When a Li_i center in cubic diamond (carbon) (1×10²⁰ cm⁻³ of defects in the -1 charge state, neglecting phonon-carrier scattering) is calculated with r2SCAN + T-matrix and Boltzmann transport (remark: this method missed its lab check on dopants that give free carriers), the mean phonon-defect scattering rate (4 THz) is 0.24 ns⁻¹, the mean phonon-defect scattering rate (6 THz) is 1.4 ns⁻¹, the mean phonon-defect scattering rate (8 THz) is 5.2 ns⁻¹, the mean phonon-defect scattering rate (12 THz) is 48 ns⁻¹, the mean phonon-defect scattering rate (16 THz) is 160 ns⁻¹ and the mean phonon-defect scattering rate (24 THz) is 120 ns⁻¹.
We ran PBEsol (partly with r2SCAN force constants) + T-matrix and Boltzmann transport on a Sb_In center in indium gallium zinc oxide [R3m, no. 160] (modeled as ordered, q = +2 defects at 1E20/cm³, no phonon scattering by electrons or holes) (remark: the same calculation in r2SCAN missed its lab check on dopants that give free carriers; the defect's scattering is probably a little low; the real, disordered material conducts heat much less well) and found that its mean phonon-defect scattering rate (0.5 THz) is 0.012 ns⁻¹, its mean phonon-defect scattering rate (1 THz) is 0.16 ns⁻¹, its mean phonon-defect scattering rate (1.5 THz) is 0.75 ns⁻¹, its mean phonon-defect scattering rate (2 THz) is 3.2 ns⁻¹, its mean phonon-defect scattering rate (3 THz) is 33 ns⁻¹ and its mean phonon-defect scattering rate (4 THz) is 67 ns⁻¹.
We ran PBEsol (partly with r2SCAN force constants) + T-matrix and Boltzmann transport on a Zr_C center in 4H-silicon carbide [P63mc, no. 186] (4H structure, zirconium relaxes away from the quasi-cubic carbon site, net charge +2, 1 × 10^20 defects/cm^3, ignoring scattering by free carriers) (remark: the same calculation in r2SCAN missed its lab check on dopants that give free carriers; the defect's scattering is probably a little low; from a small supercell, whose images affect the defect strongly) and found that its mean phonon-defect scattering rate (2 THz) is 2.7 ns⁻¹, its mean phonon-defect scattering rate (3 THz) is 250 ns⁻¹, its mean phonon-defect scattering rate (4 THz) is 130 ns⁻¹, its mean phonon-defect scattering rate (6 THz) is 190 ns⁻¹, its mean phonon-defect scattering rate (8 THz) is 220 ns⁻¹ and its mean phonon-defect scattering rate (12 THz) is 240 ns⁻¹.
We ran HSE06 (partly with r2SCAN force constants) + T-matrix and Boltzmann transport on a H_O center in wurtzite beryllium oxide [P63mc, no. 186] (1×10²⁰ cm⁻³ defects in the -1 charge state, H displaced on relaxation into an interstitial–vacancy-like pair, without phonon–carrier scattering) (remark: the same calculation in r2SCAN missed its lab check on dopants that give free carriers; the defect's scattering is probably a little low) and found that its mean phonon-defect scattering rate (3 THz) is 1.9 ns⁻¹, its mean phonon-defect scattering rate (4 THz) is 7.3 ns⁻¹, its mean phonon-defect scattering rate (6 THz) is 62 ns⁻¹, its mean phonon-defect scattering rate (8 THz) is 110 ns⁻¹, its mean phonon-defect scattering rate (12 THz) is 140 ns⁻¹ and its mean phonon-defect scattering rate (16 THz) is 160 ns⁻¹.
When Ta on Ge's site in diamond-cubic Ge [Fd-3m] (charge -1, 2 unpaired electrons, no free-carrier scattering, 1e20 defects/cm³) is calculated with PBEsol (partly with r2SCAN force constants) + T-matrix and Boltzmann transport (remark: the same calculation in r2SCAN missed its lab check on dopants that give free carriers; leaves out scattering by the defect's spin or reorientation; from a small supercell, whose images affect the defect strongly; the host's gap nearly or wholly closes in this functional; sensitive to a small gap between the defect's levels), the mean phonon-defect scattering rate (0.5 THz) is 0.18 ns⁻¹, the mean phonon-defect scattering rate (1 THz) is 4.6 ns⁻¹, the mean phonon-defect scattering rate (1.5 THz) is 210 ns⁻¹, the mean phonon-defect scattering rate (2 THz) is 120 ns⁻¹, the mean phonon-defect scattering rate (3 THz) is 74 ns⁻¹ and the mean phonon-defect scattering rate (4 THz) is 17 ns⁻¹.
When an As_O center in bixbyite indium oxide (1×10²⁰ cm⁻³ defects in the +1 charge state, As displaced from the lattice site on relaxation, without phonon–carrier scattering) is calculated with PBEsol (partly with r2SCAN force constants) + T-matrix and Boltzmann transport (remark: the same calculation in r2SCAN missed its lab check on dopants that give free carriers; the defect's scattering is probably a little low), the mean phonon-defect scattering rate (0.5 THz) is 0.19 ns⁻¹, the mean phonon-defect scattering rate (1 THz) is 3.8 ns⁻¹, the mean phonon-defect scattering rate (1.5 THz) is 37 ns⁻¹, the mean phonon-defect scattering rate (2 THz) is 150 ns⁻¹, the mean phonon-defect scattering rate (3 THz) is 110 ns⁻¹ and the mean phonon-defect scattering rate (4 THz) is 100 ns⁻¹.
When an As_Mg center in magnesium oxide (1×10²⁰ cm⁻³ of defects in the +1 charge state, neglecting phonon-carrier scattering) is calculated with PBEsol (partly with r2SCAN force constants) + T-matrix and Boltzmann transport (remark: the same calculation in r2SCAN missed its lab check on dopants that give free carriers; the defect's scattering is probably a little low), the mean phonon-defect scattering rate (2 THz) is 0.54 ns⁻¹, the mean phonon-defect scattering rate (3 THz) is 4.1 ns⁻¹, the mean phonon-defect scattering rate (4 THz) is 49 ns⁻¹, the mean phonon-defect scattering rate (6 THz) is 92 ns⁻¹, the mean phonon-defect scattering rate (8 THz) is 84 ns⁻¹ and the mean phonon-defect scattering rate (12 THz) is 140 ns⁻¹.
We ran r2SCAN + T-matrix and Boltzmann transport on a Ti_Ga center in alpha-gallium oxide [R-3c, no. 167] (1×10²⁰ cm⁻³ of defects in the +1 charge state, neglecting phonon-carrier scattering) (remark: this method missed its lab check on dopants that give free carriers; the defect's scattering is probably a little low) and found that its mean phonon-defect scattering rate (1.5 THz) is 0.23 ns⁻¹, its mean phonon-defect scattering rate (2 THz) is 0.92 ns⁻¹, its mean phonon-defect scattering rate (3 THz) is 8.0 ns⁻¹, its mean phonon-defect scattering rate (4 THz) is 33 ns⁻¹, its mean phonon-defect scattering rate (6 THz) is 24 ns⁻¹ and its mean phonon-defect scattering rate (8 THz) is 69 ns⁻¹.
When a Pd_Al center in aluminum nitride (neutral defect with 3 unpaired electrons, concentration 1 × 10²⁰ cm⁻³) is calculated with PBEsol (partly with r2SCAN force constants) + T-matrix and Boltzmann transport (remark: the same calculation in r2SCAN missed its lab check; leaves out scattering by the defect's spin or reorientation), the mean phonon-defect scattering rate (2 THz) is 5.4 ns⁻¹, the mean phonon-defect scattering rate (3 THz) is 600 ns⁻¹, the mean phonon-defect scattering rate (4 THz) is 85 ns⁻¹, the mean phonon-defect scattering rate (6 THz) is 56 ns⁻¹, the mean phonon-defect scattering rate (8 THz) is 92 ns⁻¹ and the mean phonon-defect scattering rate (12 THz) is 100 ns⁻¹.
We ran r2SCAN + T-matrix and Boltzmann transport on a Cu_Al center in α-alumina [R-3c, no. 167] (1×10²⁰ cm⁻³ defects in the -2 charge state, Cu displaced from the lattice site on relaxation, without phonon–carrier scattering) (remark: this method missed its lab check on dopants that give free carriers; the defect's scattering is probably a little low) and found that its mean phonon-defect scattering rate (2 THz) is 1.5 ns⁻¹, its mean phonon-defect scattering rate (3 THz) is 78 ns⁻¹, its mean phonon-defect scattering rate (4 THz) is 140 ns⁻¹, its mean phonon-defect scattering rate (6 THz) is 97 ns⁻¹, its mean phonon-defect scattering rate (8 THz) is 140 ns⁻¹ and its mean phonon-defect scattering rate (12 THz) is 180 ns⁻¹.
When interstitial Li in diamond cubic Si [Fd-3m] (charge +1, no free-carrier scattering, 1e20 defects/cm³) is calculated with HSE06 (partly with r2SCAN force constants) + T-matrix and Boltzmann transport (remark: the same calculation in r2SCAN missed its lab check on dopants that give free carriers), the mean phonon-defect scattering rate (1 THz) is 0.0070 ns⁻¹, the mean phonon-defect scattering rate (1.5 THz) is 0.039 ns⁻¹, the mean phonon-defect scattering rate (2 THz) is 0.14 ns⁻¹, the mean phonon-defect scattering rate (3 THz) is 1.3 ns⁻¹, the mean phonon-defect scattering rate (4 THz) is 13 ns⁻¹ and the mean phonon-defect scattering rate (6 THz) is 37 ns⁻¹.
When a W_i center in gallium arsenide (neutral, defect concentration 1 × 10²⁰ cm⁻³) is calculated with HSE06 (partly with r2SCAN force constants) + T-matrix and Boltzmann transport (remark: the same calculation in r2SCAN missed its lab check; from a small supercell, whose images affect the defect strongly), the mean phonon-defect scattering rate (0.5 THz) is 0.12 ns⁻¹, the mean phonon-defect scattering rate (1 THz) is 3.0 ns⁻¹, the mean phonon-defect scattering rate (1.5 THz) is 38 ns⁻¹, the mean phonon-defect scattering rate (2 THz) is 160 ns⁻¹, the mean phonon-defect scattering rate (3 THz) is 110 ns⁻¹ and the mean phonon-defect scattering rate (4 THz) is 46 ns⁻¹.
We ran PBEsol (partly with r2SCAN force constants) + T-matrix and Boltzmann transport on a Mg_In center in indium arsenide (1×10²⁰ cm⁻³ of defects in the -1 charge state, neglecting phonon-carrier scattering) (remark: the same calculation in r2SCAN missed its lab check on dopants that give free carriers; the defect's scattering is probably a little low; the change in the bonds probably reaches beyond the atoms calculated; the host's gap nearly or wholly closes in this functional) and found that its mean phonon-defect scattering rate (0.5 THz) is 0.094 ns⁻¹, its mean phonon-defect scattering rate (1 THz) is 2.9 ns⁻¹, its mean phonon-defect scattering rate (1.5 THz) is 30 ns⁻¹ and its mean phonon-defect scattering rate (2 THz) is 41 ns⁻¹.
We ran HSE06 (partly with r2SCAN force constants) + T-matrix and Boltzmann transport on a C_Si center in beta-silicon nitride (1×10²⁰ cm⁻³ defects in the -2 charge state, C displaced from the lattice site on relaxation, without phonon–carrier scattering) (remark: the same calculation in r2SCAN missed its lab check on dopants that give free carriers; the defect's scattering is probably a little low; this method makes the pure crystal's conductivity far too high) and found that its mean phonon-defect scattering rate (2 THz) is 0.45 ns⁻¹, its mean phonon-defect scattering rate (3 THz) is 3.4 ns⁻¹, its mean phonon-defect scattering rate (4 THz) is 7.7 ns⁻¹, its mean phonon-defect scattering rate (6 THz) is 100 ns⁻¹, its mean phonon-defect scattering rate (8 THz) is 120 ns⁻¹ and its mean phonon-defect scattering rate (12 THz) is 130 ns⁻¹.
When an As_Ga center in gallium phosphide (1×10²⁰ cm⁻³ of defects in the +2 charge state, neglecting phonon-carrier scattering) is calculated with r2SCAN + T-matrix and Boltzmann transport (remark: this method missed its lab check on dopants that give free carriers; the defect's scattering is probably a little low), the mean phonon-defect scattering rate (0.5 THz) is 0.0017 ns⁻¹, the mean phonon-defect scattering rate (1 THz) is 0.030 ns⁻¹, the mean phonon-defect scattering rate (1.5 THz) is 0.15 ns⁻¹, the mean phonon-defect scattering rate (2 THz) is 0.82 ns⁻¹ and the mean phonon-defect scattering rate (3 THz) is 27 ns⁻¹.
When a Li_In center in indium phosphide (1×10²⁰ cm⁻³ of defects in the -2 charge state, neglecting phonon-carrier scattering) is calculated with HSE06 (partly with r2SCAN force constants) + T-matrix and Boltzmann transport (remark: the same calculation in r2SCAN missed its lab check on dopants that give free carriers; the defect's scattering is probably a little low; the change in the bonds probably reaches beyond the atoms calculated), the mean phonon-defect scattering rate (0.5 THz) is 0.094 ns⁻¹, the mean phonon-defect scattering rate (1 THz) is 1.8 ns⁻¹, the mean phonon-defect scattering rate (1.5 THz) is 15 ns⁻¹, the mean phonon-defect scattering rate (2 THz) is 44 ns⁻¹ and the mean phonon-defect scattering rate (3 THz) is 100 ns⁻¹.
When Si on As's site in cubic BAs [F-43m] (charge -1, no free-carrier scattering, 1e20 defects/cm³) is calculated with PBEsol (partly with r2SCAN force constants) + T-matrix and Boltzmann transport (remark: the same calculation in r2SCAN missed its lab check on dopants that give free carriers), the mean phonon-defect scattering rate (1.5 THz) is 0.091 ns⁻¹, the mean phonon-defect scattering rate (2 THz) is 0.28 ns⁻¹, the mean phonon-defect scattering rate (3 THz) is 1.4 ns⁻¹, the mean phonon-defect scattering rate (4 THz) is 6.9 ns⁻¹, the mean phonon-defect scattering rate (6 THz) is 45 ns⁻¹ and the mean phonon-defect scattering rate (8 THz) is 46 ns⁻¹.
We ran r2SCAN + T-matrix and Boltzmann transport on a C_Zn center in zinc oxide (1×10²⁰ cm⁻³ defects in the +2 charge state, C displaced from the lattice site on relaxation, without phonon–carrier scattering) (remark: this method missed its lab check on dopants that give free carriers; the defect's scattering is probably a little low; rough, as an atom is too loosely held to be harmonic) and found that its mean phonon-defect scattering rate (1.5 THz) is 140 ns⁻¹, its mean phonon-defect scattering rate (2 THz) is 120 ns⁻¹, its mean phonon-defect scattering rate (3 THz) is 120 ns⁻¹ and its mean phonon-defect scattering rate (4 THz) is 120 ns⁻¹.
When a Hf_Ga center in gallium nitride (1×10²⁰ cm⁻³ of defects in the +1 charge state, neglecting phonon-carrier scattering) is calculated with r2SCAN + T-matrix and Boltzmann transport (remark: this method missed its lab check on dopants that give free carriers; the defect's scattering is probably a little low), the mean phonon-defect scattering rate (1 THz) is 0.20 ns⁻¹, the mean phonon-defect scattering rate (1.5 THz) is 1.3 ns⁻¹, the mean phonon-defect scattering rate (2 THz) is 6.0 ns⁻¹, the mean phonon-defect scattering rate (3 THz) is 120 ns⁻¹, the mean phonon-defect scattering rate (4 THz) is 81 ns⁻¹ and the mean phonon-defect scattering rate (6 THz) is 34 ns⁻¹.
When a Ta_B center in zinc blende boron phosphide (1×10²⁰ cm⁻³ defects in the +2 charge state, Ta displaced from the lattice site on relaxation, without phonon–carrier scattering) is calculated with r2SCAN + T-matrix and Boltzmann transport (remark: this method missed its lab check on dopants that give free carriers), the mean phonon-defect scattering rate (1.5 THz) is 1.7 ns⁻¹, the mean phonon-defect scattering rate (2 THz) is 8.4 ns⁻¹, the mean phonon-defect scattering rate (3 THz) is 500 ns⁻¹, the mean phonon-defect scattering rate (4 THz) is 360 ns⁻¹, the mean phonon-defect scattering rate (6 THz) is 100 ns⁻¹ and the mean phonon-defect scattering rate (8 THz) is 170 ns⁻¹.
We ran r2SCAN + T-matrix and Boltzmann transport on P on In's site in wurtzite InN [P63mc] (charge +2, no free-carrier scattering, 1e20 defects/cm³) (remark: this method missed its lab check on dopants that give free carriers; the defect's scattering is probably a little low) and found that its mean phonon-defect scattering rate (0.5 THz) is 0.016 ns⁻¹, its mean phonon-defect scattering rate (1 THz) is 0.27 ns⁻¹, its mean phonon-defect scattering rate (1.5 THz) is 1.7 ns⁻¹, its mean phonon-defect scattering rate (2 THz) is 7.4 ns⁻¹, its mean phonon-defect scattering rate (3 THz) is 61 ns⁻¹ and its mean phonon-defect scattering rate (4 THz) is 86 ns⁻¹.
When a F_P center in zinc blende aluminum phosphide [F-43m, no. 216] (1×10²⁰ cm⁻³ defects in the +2 charge state, F displaced from the lattice site on relaxation, without phonon–carrier scattering) is calculated with HSE06 (partly with r2SCAN force constants) + T-matrix and Boltzmann transport (remark: the same calculation in r2SCAN missed its lab check on dopants that give free carriers; the defect's scattering is probably a little low), the mean phonon-defect scattering rate (1 THz) is 0.41 ns⁻¹, the mean phonon-defect scattering rate (1.5 THz) is 2.5 ns⁻¹, the mean phonon-defect scattering rate (2 THz) is 10 ns⁻¹, the mean phonon-defect scattering rate (3 THz) is 100 ns⁻¹, the mean phonon-defect scattering rate (4 THz) is 140 ns⁻¹ and the mean phonon-defect scattering rate (6 THz) is 140 ns⁻¹.